First-principles data

MACE-MPA-0 (machine-learned potential) run on LuYAl2O6 [Imm2, No. 44] finished: shear modulus (Hill average) = 82.91 GPa, Young's modulus (Hill average) = 215.4 GPa, Poisson's ratio (Hill average) = 0.299, longitudinal speed of sound in a polycrystal = 6.568 km/s, transverse speed of sound in a polycrystal = 3.516 km/s, elastic Debye temperature = 538.3 K